bismuth zirconium fluoride Bi2ZrF11 (Ibam) by r2SCAN => density 5.43 g/cm³
CaFeF4 (I4/mcm) by r2SCAN+U => density 3.75 g/cm³
Ba3Mg8Zn intermetallic (R3m) by r2SCAN => density 2.97 g/cm³
cesium carbide Cs2C2 (P-62m) by r2SCAN => density 3.77 g/cm³
Ba6RhPd2Au intermetallic (R3) by r2SCAN => density 5.56 g/cm³
Ag2GeF7 (C2/c) by r2SCAN => density 4.34 g/cm³
Ti3Am3MnNaO12 (P1) by r2SCAN+U => density 8.02 g/cm³, formation energy with spin-orbit coupling -3.137 eV/atom
hafnium zirconium indium nitride HfZr2InN (P4/mmm) by r2SCAN (remark: elastically unstable) => density 8.95 g/cm³
BaYAlTe4 (P21/m) by r2SCAN+rVV10 => density 5.29 g/cm³
silver niobium fluoride Ag2NbF8 (C2/m) by r2SCAN+rVV10 => density 4.88 g/cm³
La2NiPtO6 (C2/m) by r2SCAN+U (remark: elastically unstable) => density 8.39 g/cm³
barium silver germanide Ba2Ag5Ge3 (P-4m2) by r2SCAN => density 7.14 g/cm³